First-principles data

Compound & Symmetry & Case & Method & Remark & Result \\
\hline
Sc-doped polar orthorhombic ZrO$_2$ (Pca2₁) with Sc on 12.5% of cation sites and charge-compensating vacancies on 3.12% of O sites & - & (111) epitaxial film, 0% biaxial strain, alloy modeled by one Zr$_{28}$Sc$_4$O$_{62}$ SQS & r2SCAN+rVV10 & not checked against measurements; the polar phase is strongly distorted & unit-cell dimension a 5.233 Å; unit-cell edge b 5.065 Å; lattice constant c 5.107 Å \\
aqueous-phase reaction of Si(OH)F$_2$-OH with HF and H$_3$O⁺ that breaks the Si–O bond & - & extra explicit H2O: 3, etchant: 1 mol/L, preassociated, mechanism: associative & LC-ωPBE-D3(BJ)/SMD//B3LYP-D4 & this method missed its lab check & ΔG$_{TS1}$ referenced to the separate reactants (Si–F bond making and H transfer, T = 25 °C) 50.3 kJ/mol; G(first intermediate, adduct) − G(separated reactants) at 25 °C 25.7 kJ/mol \\
silanol-terminated SiO$_2$ (α-cristobalite, (101) face) with 4.9 single ≡Si–OH sites per nm² & - & C atom (in C7H9Mn; bonded to 3 H and C) of the adsorbed product of the step O-H* + Mn(EtCp)2 → O-Mn(EtCp)* + EtCpH, areal coverage of 0.61 per square nanometer & r2SCAN on r2SCAN+rVV10 geometries & the product may have lower forms & atoms-in-molecules (AIM) charge on C in the ground state 0.02 e; Bader charge of C with the core hole (hole charge included) -1.10 e; Bader electrons gained by the adsorbate upon core-hole creation (overestimates the charge transfer) 0.06 \\
a-SiBCN containing 8 at.% H (Si$_{28}$B$_{24}$N$_{54}$C$_8$H$_{10}$ cell) & - & reaction B-C + CH3OH → B-OCH3 + H-C of one molecule with one B-C bond, at one 1.42 Å bond picked for a low product, with the attacked B bonded to 1 N and 1 C, and the leaving C to 1 B and 2 Si at angles of 117° and 125° to the bond, in the product & r2SCAN+rVV10 & the glass is a bond-switching model; the molecule splits at another bond first; the attacked bond doesn't fully break & QTAIM charge of the attacked B center 2.24 e; net Bader charge on the departing C -2.04 e; Bader charge on the O atom of the molecule -1.39 e; QTAIM charge of the transferred H atom 0.06 e \\
HfZrO4 & Pc & Al on Zr's site next to interstitial H, net spin 1 μB at charge -1 and 0 μB at charge -2, in a metastable form at charge -1 & r²SCAN & one charge is never the lowest (negative U); the host also self-traps holes; from an extrapolated curve; such barriers missed their lab check, and real ones can be far lower & hole capture barrier E$_b$ (classical, CCD, initial charge state q = -2) 0.01 eV \\
reaction Ni(tmeda)Cl2* + Al* → Ni(tmeda)Cl* + AlCl* on Al-terminated NiAl(100) & - & tmeda: tetramethylethylenediamine & r2SCAN+rVV10//rev-vdW-DF2 & this method puts whole depositions too far uphill & ΔE$_r$ (each adsorbed species calculated separately) 0.09 eV \\
bare Ir(111) surface & - & band of the antisymmetric Co-C stretch of CH bonded to two C and Co (2 modes per cell) at the reacting site after the step CoCp(CO)2 → Co(C5H5)(CO)* + CO*, 1.0 nm² surface cell & rev-vdW-DF2 & such values missed their lab check in r2SCAN+rVV10; the product may have lower forms & intensity-weighted mean harmonic frequency 347 cm-1 \\
reaction Cu(hfac)(cod)(g) + 2 Al(C2H5)3(g) → CuAl2(s) + cod(g) + 3/5 CHCCHCCF2(g) + 6 C2H4(g) + 2 CO(g) + 1/2 H2(g) + 24/5 HF(g) & - & cod: 1,5-cyclooctadiene, hfac: hexafluoroacetylacetonate & ωB97M(2) with measured sublimation enthalpies and rev-vdW-DF2's formation energy of the solid & the same calculation in ωB97M-V missed its lab check & change in enthalpy on reaction, ΔH, at 298 K 6.38 eV \\
cubic Y$_2$O$_3$ & - & complex of N incorporated on the O sublattice and F incorporated on the O sublattice, defect charge -1, electron spin 1/2, point symmetry ~C1 & DD-PBE0 on HSE06 geometries & this charge is never the stable one & total fluorine spin population 0.10 electrons; total nitrogen spin population 0.00 electrons; total oxygen spin population 0.34 electrons; total yttrium spin population 0.56 electrons \\
α-Al$_2$O$_3$ & R$\bar{3}$c, #167 & complex of Ga incorporated on the Al sublattice and Ga incorporated on the Al sublattice, charge +1, spin 1/2, about C1 symmetry, nucleus: Al with 6 O at 1.85 to 1.97 Å, 3.31 Å from the atom with the most spin & PBEsol on HSE06 geometries & the isotropic part lacks core polarization & isotropic hyperfine parameter a for ²⁷Al -6.61 MHz; b(²⁷Al) = (A$_∥$ − A$_{iso}$)/2 0.60 MHz \\
aqueous cleavage of the Sn-O bond of Sn(OH)3-OGa(OH)2(H2O) (a cluster model of an oxide of In, Ga, Zn or Sn, such as IGZO or ITO) by HF with H3O⁺ & - & with 3 extra waters treated explicitly, 1 mol L⁻¹ preassembled etchant, metal first coordinates the incoming group & ωB97M-V/C-PCM//B3LYP-D4 & this method missed its lab check; the change with temperature is unreliable; the metal has fewer neighbors than in many solids, so may react far more easily than its film; the metal may hold too few waters; ωB97M-V's barriers on metals are below measured ones; forms with a further bridge, which can be much lower, were left out & log10 of the per-bond transition state theory rate in s⁻¹ at 80 °C with 1 M preformed etchant complex 1.7 \\
non-crystalline In-Ga oxide of metal composition In:Ga = 1:2 & - & Ga atom (bonded to 5 O; 3.52 Å from the defect) at interstitial H (charge -1; as H on metal; nearest metals Ga at 1.7 Å, In at 1.9 Å, Ga at 3.1 Å, Ga at 3.2 Å and In at 3.2 Å) & r²SCAN & not checked against measurements; a learned potential made the glass; usually not the lowest form at this charge; includes a lasting rearrangement of the glass; without the cell's charged background, about 0.2 eV higher per unit of positive charge; with the core hole its sign may differ & initial-state Ga 1s core-level shift (CLS) from the mean Ga binding energy in the defect-free film -0.09 eV; Ga 1s binding energy shift without final-state effects, relative to the same atom in the absence of the defect -0.03 eV \\
heavily O-doped Si$_3$Ge (P-4m2) with 6.25% substitution on the Ge sublattice (7.5×10²⁰ cm⁻³) & - & ordered alloy, periodic array of neutral dopants, at the undoped r2SCAN lattice, site symmetry mm2, no spin-orbit coupling & TASK on r2SCAN geometries & not checked against measurements; the valence band edge is ill-defined & change in energy with doping of the lowest level arising from valence band edge splitting -0.212 eV; Bloch spectral weight of the lowest level of the split VBM 71 %; valence band edge shift due to doping (second split component from the bottom) 0.738 eV; spectral weight w of the second-lowest-lying state split from the VB edge 20 % \\
single Co adatom on the Cu(100) surface alloy with 25 at.% Ta in the outermost layer & - & - & r2SCAN+rVV10 & this method missed its lab check on metal adatoms; probably depends on the cell's size; the added element's arrangement is assumed; one such structure, met by chance & E$_{ads}$ (free-atom reference) after it has entered or rearranged the surface -5.167 eV \\
diffusion of the interstitial O along the coincidence interface of Al-terminated θ-CuAl2(001) with N-terminated WC-type TaN(0001) & - & periodic interface cell with 3:15 surface cells, 15° between the lattices, TaN strain 0.1% × -3.7% & r²SCAN & this method missed its lab check; an idealized interface & segregation energy referenced to the identical defect in bulk CuAl$_2$ (negative values favor segregation) -0.85 eV \\
gaseous BF(NH3) & - & name: amminefluoroboron & binary-encounter-Bethe (BEB) theory on Hartree-Fock orbitals with an ωB97M-V threshold & this method missed its lab check & peak total electron-impact ionisation cross-section 5.92 Å² \\
wurtzite GaN & P6$_3$mc, #186 & complex of Zn incorporated on the Ga sublattice and Fe incorporated on the Ga sublattice, M$_{tot}$ = 4 μ_B at q = 0, M$_{tot}$ = 5 μ_B at q = -1, metastable state at q = 0 & HSE & from an extrapolated curve; such barriers missed their lab check, and real ones can be far lower & hole capture barrier E$_b$ (classical, CCD, initial charge state q = -1) 0.08 eV \\
a-InGaZnO (In:Ga:Zn = 2:1:1) & - & In atom (with a share of the trapped electrons; neighbours O at 2.11, 2.13, 2.26, 2.42 and 2.47 Å; nearest metal In at 2.79 Å; 2.28 Å from the defect) at an O vacancy holding one H (charge -1; as H on metal; the missing O was bonded to 3 In and 1 Zn; nearest metals In at 1.8 Å, In at 2.1 Å, Zn at 2.2 Å, In at 2.3 Å and Ga at 3.2 Å) & LAK ΔSCF on r2SCAN geometries & not checked against measurements; a learned potential made the glass; it may ionize in a larger cell; metals trap two of the electrons, and in HSE06 such forms are almost never as stable as charge +1; without the cell's charged background, about 0.2 eV higher per unit of positive charge & In 3d core-level shift (CLS) from the mean In binding energy in the pristine film -0.54 eV \\
a-HfO$_2$ with OH coverage of 6.7 nm⁻² & - & C atom (in CH4AlO; bonded to 3 H and Al) of the adsorbed product of the step O-AlMe2* + H2O → O-AlMe(OH)* + CH4 (earlier: AlMe3 monomer binds at O-H and loses Me as CH4), areal coverage of 0.84 per square nanometer & r2SCAN+rVV10 & one small patch, and a learned potential made the glass; the product may have lower forms & carbon–hydrogen bond length 1.09 Å; carbon–aluminum bond length 1.94 Å; height above the topmost non-hydrogen atom of the adsorbate-free surface 0.7 Å \\
amorphous SiOCN with 11% H (modelled as Si40O40N18C10H14) & - & reaction Si-O + CH3OH → Si-OCH3 + H-O of one molecule with one Si-O bond, at one 1.64 Å bond picked as typical, with the attacked Si bonded to 2 O and 2 C, and the leaving O to 2 Si at an angle of 120° to the bond & transition-state theory on r2SCAN+rVV10 & not checked against measurements; the glass is a bond-switching model; other bonds change too; the attacked bond doesn't fully break; no tunnelling or back reaction & log10 of the pre-exponential factor in s⁻¹ at 25 °C, including the zero-point contribution 10.5; decadic logarithm of the rate coefficient in s⁻¹ for a molecule in the site neighbouring the bond at 400 °C -10.1; log₁₀ k$_{eff}$ (effective rate per bond in s⁻¹, equilibrium with 1 bar gas, 400 °C) -12.2; log10 of the pre-exponential factor in s⁻¹ at 400 °C, including the zero-point contribution 10.3; decadic logarithm of the rate coefficient in s⁻¹ for a molecule in the site neighbouring the bond at 900 °C -1.5; log₁₀ k$_{eff}$ (effective rate per bond in s⁻¹, equilibrium with 1 bar gas, 900 °C) -5.6 \\
reaction in which ClO⁻ in water oxidizes the silicon–silicon bond of the Si model cluster SiHF$_2$-SiH$_3$ & - & alternative path (not the lowest found) via multi-step oxidation, 3 extra explicit waters, 1 M etchant & PBE0-D3(BJ)/SMD//B3LYP-D4 & this method missed its lab check; rough, as a constrained structure stands in for a saddle; only the oxidant's O transfer was searched, and its Cl transfer may be much faster & maximum Gibbs energy rise from the reactants or any minimum to a later transition state at 25 °C 49.1 kJ/mol \\
gaseous SiH(CH3)(NH2)2 & - & - & ωB97X-D3(BJ) & - & molecular dipole moment 0.52 D \\
(001)-oriented polar orthorhombic Hf$_{0.5}$Zr$_{0.5}$O$_2$ (space group Pca2_1) between short-circuited (110)-oriented molybdenum electrodes & - & 8 cation planes thick, ordered alloy, bcc Mo strained to fit the film, abrupt single-domain model, polarization counted from cubic fluorite, with Pt in place of the metal of the electrode's first plane at its top interface, polarized away from the top interface, at the interface that the polarization points away from & r2SCAN+rVV10 & not checked against measurements; an electrode reconstructed & distance between the film's outermost cation plane and the first electrode plane 3.15 Å; buckling of the interfacial electrode plane 0.08 Å; areal charge density σ of the nearer electrode half from Bader analysis 0.95 e/nm²; ⟨q$_{Bader}$⟩ of the film's outermost O atoms -1.18 e; z(outermost O) − z(outermost cations) in the film (z pointing outward) 1.17 Å \\
SiH(NMe2)3 adsorbed on hydroxylated rutile SnO2(110), with 4.7 terminal OH and 4.7 bridging OH per nm² & - & intact molecule, surface coverage 0.78 nm^-2 & r2SCAN+rVV10 & not checked against measurements; depends on the slab's thickness; at best metastable, as a reacted form is lower in r2SCAN+rVV10 & E$_{ad}$ (negative values indicate attraction to the surface) -0.81 eV \\
zircon-type ZrSiO$_4$ & - & complex of the H interstitial and F incorporated on the O sublattice, charge +1, spin 1/2, about C1 symmetry, nucleus: Zr with 7 O at 2.12 to 2.49 Å and 1 F at 2.35 Å, with the most spin & HSE & not checked against measurements; this charge is never the stable one & ⁹¹Zr nuclear quadrupole coupling constant (NQCC) 54.3 MHz; asymmetry parameter of the electric-field-gradient (EFG) tensor 0.79 \\
amorphous form of Ga$_2$O$_3$ & - & Ga atom (bonded to 4 O; 3.07 Å from the defect) at an O vacancy (charge +2; the missing O was bonded to 3 Ga; nearest metals Ga at 2.3 Å, Ga at 2.3 Å, Ga at 2.5 Å, Ga at 3.1 Å and Ga at 3.1 Å) & r²SCAN & such values missed their lab check; a learned potential made the glass & ⁷¹Ga quadrupolar coupling constant C_Q -27.2 MHz; EFG tensor asymmetry 0.87 \\
diamond cubic Si & - & complex of substitutional N and substitutional Al, charge -1, Cs symmetry, atom: the defect's Al, with 1 N and 3 Si as neighbours & r²SCAN & - & on-site force constant along the stiffest axis (all other atoms fixed) 13.4 eV/Å²; intermediate principal value of the onsite force-constant tensor Φ$_{ii}$ (all other atoms clamped) 9.78 eV/Å²; on-site IFC (softest axis, other atoms fixed) 9.63 eV/Å² \\
an extra Mo atom in amorphous Ge2As3Se5 & - & charge 0, mean over cells' lowest sites & DD-PBE0 on r2SCAN geometries & not checked against measurements; a learned potential made the glass; the guest binds to a flaw of the glass in some cells & insertion energy relative to an isolated Mo atom -5.43 eV \\
AlInSe$_2$Te monolayer of the α-In$_2$Se$_3$ structure type, stacked Se-Al-Te-In-Se upward from the bottom & - & polar form = fourfold metal below, reversed form = fourfold metal above, evaluated at the polar form's lattice & PBEsol with spin-orbit coupling & not checked against measurements; the polar form is unstable & VBM at Γ relative to the vacuum level above -4.482 eV; Γ-valley conduction band edge E$_c$ relative to the vacuum level on the upper side -4.147 eV \\
I-terminated Ge(100)-(2×1), one I per dimer atom & - & etch step (*Ge)2(*GeI)GeI + Br(g) → (*Ge)2GeIBr + *GeI• (Br• breaking the Ge-Ge dimer bond), 1.28 nm² supercell & RPBE//r2SCAN+rVV10 & r2SCAN+rVV10 missed its lab check on barriers; a ligand bridges two atoms, which the equation doesn't show; its electronic state is in doubt; semilocal DFT tends to lower or remove radicals' barriers; the etchant has already bound at the start; the saddle may be that of another motion & overall activation barrier (maximum energy increase from any state to a subsequent one) 0.47 eV \\
the reaction Co(acac)3* → Co(acac)2* + acac* on Si-terminated CoSi2(111) precovered with 6.1 H per nm² & - & 1.49 nm² cell, acac: acetylacetonate & r2SCAN+rVV10//rev-vdW-DF2 & the same calculation in rev-vdW-DF2 missed its lab check on clean surfaces' barriers; DFT didn't follow the whole path & activation energy from the adsorbed reactant 1.18 eV; transition-state level on the energy profile, with the gas-phase reactant as zero 0.18 eV \\
a single Cu adatom on Al(111) under 1.5% of biaxial compression & - & - & r2SCAN+rVV10 & this method missed its lab check on metal adatoms & adatom binding energy relative to the free atom (negative = bound) -3.052 eV \\